{"formula": "Cs2ThF6", "sg": "P-62m", "xc": "SevenNet-0 (machine-learned potential)", "remark": "without LO-TO splitting", "highest-frequency Γ mode without LO–TO splitting [cm^-1]": 425}